Computed values

α-cristobalite SiO2(101) with 4.9 single silanols per nm², reaction O-TaCl4* + H → O-TaCl3* + HCl (ligand's removal by a hydrogen atom; following O-H* + TaCl5 → O-TaCl4* + HCl; the grafted Ta is bonded to one O and one OH of the surface), 1.63 nm² cell
functional: r2SCAN+rVV10
saddle-point distance R(H···Cl) of the bond formed in the reaction: 2.02 Å
saddle-point distance R(Ta···Cl) of the bond broken in the reaction: 2.28 Å
lower bound on the imaginary frequency of the transition state: 442 cm⁻¹

HfZrO4 in Pc, vacant O site (VO), polar orthorhombic phase, Hf and Zr in alternate (001) planes, charge +1, spin 1/2, on the O site with 1 Hf and 2 Zr at a mean 2.11 Å, about C1 symmetry, nucleus: Zr with 6 O at 2.01 to 2.25 Å, 3.94 Å from the atom with the most spin
functional: DD-PBE0 on HSE06 geometries
remark: the isotropic part lacks core polarization
anisotropic component (A∥ − A_iso)/2 of the ⁹¹Zr hyperfine tensor: -8.47 MHz

the gas-phase dissociation GaCl2(OH2) → GaCl(OH2) + Cl
functional: PBE0-D3(BJ)//ωB97X-D3(BJ)
remark: not checked against measurements
energy required to break the bond at T = 0 K: 2.38 eV

Al5W in P6322
functional: r2SCAN
remark: not checked against measurements
open-sheet share of the Fermi surface area: 93 %
relative Fermi surface area of closed electron-like pockets: 6 %

alpha-Al2O3, vacancy-Si pair (VO–SiAl), charge 0, spin 1/2, about C1 symmetry, nucleus: Si with 3 O at 1.78 to 1.93 Å, part of the defect and with the most spin
functional: HSE06
remark: this charge is never the stable one; the isotropic part lacks core polarization
A_iso(²⁹Si): -1703 MHz
axial component b of the ²⁹Si hyperfine tensor (A∥ = a + 2b): -14.2 MHz

c-Si, F-F pair (F_i–F_i), in its lowest form at each charge
functional: r2SCAN
remark: the pair may not be bound
lowest principal value of the elastic dipole tensor for q = +2, EF = E_VBM (positive = expansive): 8.4 eV
intermediate principal value of the elastic dipole tensor (positive = expansive) for charge state +2, Fermi level at the VBM: 15.7 eV
largest principal value of the elastic dipole tensor in charge state +2 with the Fermi level at the VBM (positive for lattice expansion): 22.6 eV

amorphous Ga2O3, O atom (bonded to 3 Ga; 3.75 Å from the defect) at interstitial H (charge +1; as a hydroxyl; nearest metals Ga at 2.4 Å, Ga at 2.5 Å, Ga at 2.6 Å, Ga at 2.6 Å and Ga at 2.7 Å)
functional: HSE06 on r2SCAN geometries
remark: such values missed their lab check; a learned potential made the glass
¹⁷O quadrupole coupling constant (C_Q): 4.38 MHz

zinc blende AlN with La on 16.7% of the cation sites, stress-free, one quasi-random Al40La8N48 cell
functional: HSE06 on r2SCAN+rVV10 geometries
remark: not checked against measurements
VBM position with the wurtzite VBM as zero, anion-aligned: -0.49 eV
conduction band minimum relative to that of the wurtzite phase, anion-aligned: 0.35 eV

gaseous ZnCl2(OH2), name: aquadichlorozinc
functional: ωB97M-V//ωB97X-D3(BJ)
energy of the optimised cation relative to the vertically ionised molecule: -0.67 eV
ΔE for relaxation of the anion from the neutral geometry to a weakly bound fragment complex: -0.95 eV

β-Si3N4 (0001) facet functionalized with NH2 at 6.0/nm² and NH at 6.0/nm², N atom (in C2H11AlHfN3; bonded to H, Al and Hf; donating an H bond to N) of the adsorbed product of the step Hf-N-H* + AlMe3 → Hf-N-AlMe2* + CH4 (earlier: HfCl4 binds at N-H and loses Cl as HCl, then NH3 replaces the grafted group's Cl with NH2, releasing HCl (three times)), coverage 0.67 per nm²
functional: PBEsol ΔSCF on r2SCAN+rVV10 geometries
remark: its lab check passed, but had no case like this; the product may have lower forms
N 1s core-electron binding energy (CEBE) from the adsorbate-free substrate's vacuum level on a scale anchored to one measured line: 399.53 eV
N 1s binding energy shift relative to the substrate peak: -1.02 eV

InGaZnO4 (amorphous, low density, 5.24 g/cm³), O atom (bonded to 1 In and 2 Ga; 2.70 Å from the defect) at an O vacancy holding one H (charge +1; as H on metal; the missing O was bonded to 2 Ga and 1 Zn; nearest metals Ga at 1.9 Å, Zn at 2.7 Å, Ga at 3.1 Å, Zn at 3.2 Å and Ga at 3.3 Å)
functional: HSE06 on r2SCAN geometries
remark: such values missed their lab check; a learned potential made the glass
¹⁷O quadrupole coupling constant (C_Q): 6.05 MHz

CoSi2 in Fm-3m, substitutional Ta on the Si site (TaSi), rich limits set by the pure elements or spontaneous vacancies, ignoring other compounds
functional: PBEsol on r2SCAN geometries
remark: not checked against measurements
Ta impurity formation energy in the Co-rich limit, referenced to bulk Ta: -0.11 eV
Ta impurity formation energy in the Si-rich limit, referenced to bulk Ta: 0.76 eV

gas-phase reaction SiMe3(OtBu) → SiMe3(OH) + Me2C=CH2
functional: PBE0-D3(BJ)
magnitude of the imaginary frequency at the transition state: 1474 cm⁻¹
transition-state C-H bond length (bond being broken): 1.267 Å
transition-state O-C bond length (bond being broken): 2.124 Å
O-H distance of the forming bond at the TS: 1.387 Å

Ru(0001), with a quarter layer of O in hcp hollows (2×2), O atom (in OS; bonded to S, and to Ru of the surface) of reacted SOCl2 (split into OS (on Ru) and 2 × Cl (on Ru)), coverage 0.99 per nm²
functional: RPBE ΔSCF on r2SCAN+rVV10 geometries
remark: other products may be lower
O 1s core-level binding energy (CLBE, Fermi-level reference, aligned to one measured peak): 529.98 eV

freestanding (011)-oriented ZrO2 thin film 8 cation layers thick, cut from the ferroelectric orthorhombic Pca2_1 phase, polar axis c, in-plane lattice relaxed, with areas as cut, bare, faces named by its polarization as cut
functional: HSE06 on r2SCAN+rVV10 geometries
remark: not checked against measurements; the film left that phase as it relaxed, and what it became depends on the search; the k-mesh can miss a band edge
IP of the P+ surface: 7.56 eV
IE of the P⁻ face: 7.56 eV
electron affinity χ of the positively poled surface: 2.06 eV
Eea (negatively polarised face): 2.06 eV
calculated band gap (counting any surface states): 5.5 eV

2H-WS2 (space group P63/mmc) doped with 2.3×10²¹ cm⁻³ bromine occupying 6.25% of the sulfur sites, bulk layered crystal, periodic array of neutral dopants, at the undoped r2SCAN+rVV10 lattice, no spin-orbit coupling
functional: LAK on r2SCAN+rVV10 geometries
remark: the same calculation in HSE06 missed its lab check
calculated ΔEg (undoped host, same electron density, jellium background): -0.001 eV

ZrCl4/Cl/Si0.5Ge0.5(100)-(2×1) with 1 ML Cl, i.e. one Cl per surface dimer atom, coverage 0.82 per nm², intact
functional: r2SCAN+rVV10
remark: one random arrangement of the alloy
Bader net charge on the adsorbed molecule or its fragments: 0.00 e
vacuum level shift upon adsorption: 0.23 eV

reaction 7/2 RhSi(s) + [RhCl(PF3)2]2(g) → 7/3 Rh2P(s) + 5/6 RhP2(s) + 1/2 SiCl4(g) + 3 SiF4(g)
functional: RPBE//rev-vdW-DF2
remark: this method missed its lab check, putting depositions too far uphill
electronic contribution to the reaction energy: -10.00 eV
free energy change of the reaction at 200 °C, 1 bar of each gas: -11.65 eV
free energy change of the reaction at 300 °C, 1 bar of each gas: -11.95 eV
free energy change of the reaction at 400 °C, 1 bar of each gas: -12.25 eV

gas-phase reaction of Co(CO)2(NO) with NH3 giving the oxidative-addition product CoH(NH2)(CO)2(NO)
functional: ωB97X-D3(BJ)
remark: spin-contaminated; a species has a lower, rearranged form; the path may end in a higher isomer of the product
ΔS of reaction at 1 bar and 298 K: -143.2 J/(mol K)
ZPE contribution to the enthalpy of reaction: -2.9 kJ mol⁻¹

CH3NC(CH3)NCH2 adsorbed on Al/Co-terminated CoAl(110)
functional: RPBE//rev-vdW-DF2
remark: the same calculation in rev-vdW-DF2 missed its lab check
Ead (negative = bound): -1.22 eV
energy of formation from CH4(g), NH3(g) and H2(g): 5.57 eV

Si-Si cleavage reaction between F⁻(aq) and the Si(SiH3)(OH)2-SiH3 cluster model of silicon, 3 further explicit waters, etchant at 1 mol/L, associative path
functional: ωB97M-V/SMD//B3LYP-D4
remark: this method missed its lab check
Gibbs free energy barrier at 25 °C (largest rise from the reactants or any preceding minimum): 42.4 kJ mol⁻¹
log₁₀(k_TST/s⁻¹) per bond (25 °C, [etchant] = 1 M): 5.4
log10 of the bimolecular Eyring rate constant per bond (L mol⁻¹ s⁻¹, 25 °C, dilute limit): 5.4

the aqueous equilibrium [Fe(H2O)6]²⁺ + C2H2N3⁻ ⇌ [Fe(C2H2N3)(H2O)5]⁺ + H2O, ligand, in any protonation state: 1,2,4-triazole
functional: ωB97M-V/SMD//B3LYP-D4 with 12 explicit outer waters
remark: this method missed its lab check; the method's mean absolute error on like measurements is 1.8 log units
log10 of the association constant at 25 °C: 4.8
standard reaction Gibbs energy at 25 °C: -27.5 kJ mol⁻¹

gas-phase ion-pair formation e⁻ + SnMe2(NH2) → SnMe(NH2)⁺ + CH3⁻ + e⁻
functional: CCSD(T)//ωB97X-D3(BJ)
remark: not checked against measurements
thermodynamic threshold (T = 0 K): 9.21 eV

clean (010)-oriented NiSi surface (Pnma convention, b shorter than a and c), Cl atom (in CH3Cl2Si; bonded to Si, and to Ni of the surface) of reacted SiMeCl3 (split into CH3Cl2Si (on Ni and Si) and Cl (on Si)), coverage 0.89 per nm²
functional: r2SCAN+rVV10
remark: the thin slab distorts; the surface is metastable, as it has a lower form; other products may be lower
bond distance R(Cl–Si): 2.15 Å
chlorine–nickel bond distance to the surface: 2.43 Å
z coordinate relative to the highest non-hydrogen atom of the slab without adsorbate: 2.5 Å